{"compound": "rhombohedral Cs4PbBr6", "method": "RPBE", "top Γ-point phonon frequency ν_max with the long-range dipole-dipole (LO-TO) correction [cm^-1]": 110}
{"compound": "NdVO4", "space_group": "I41/amd", "method": "r²SCAN+D3", "top Γ-point phonon frequency ν_max with the long-range dipole-dipole (LO-TO) correction [cm^-1]": 960}
{"compound": "B1 NbC", "method": "PBEsol", "remark": "the same as without the splitting, since it is a metal in PBEsol", "top Γ-point phonon frequency ν_max with the long-range dipole-dipole (LO-TO) correction [cm^-1]": 541}
{"compound": "NaCl-type YbS", "method": "r²SCAN+D3", "remark": "the same as without the splitting, since it is a metal in r²SCAN+D3", "top Γ-point phonon frequency ν_max with the long-range dipole-dipole (LO-TO) correction [cm^-1]": 237, "expt.": "zone-centre LO phonon 272 cm⁻¹ (300 K)"}